compound  case  functional  Bader charge of Al (ground state) [e]  Bader charge of Al (with the core hole, counting its charge) [e]
bare, unpassivated (0001) surface of the α polymorph of Al$_2$O$_3$  surface Al atom (bonded to 3 O, and to N of the adsorbate; 0.4 Å above the adsorbate-free surface's top heavy atom) beside intact adsorbed benzotriazole, at a coverage of 0.73/nm²  r2SCAN on r2SCAN+rVV10 geometries  2.48  2.95